Simulation summary

| formula | space group | case | theory | calculated band gap [eV] |
|---|---|---|---|---|
| Lu6O3N2 | C2/m | (100)-plane biaxial strain: +1.5% | hybrid DFT (HSE06) | 0.00 |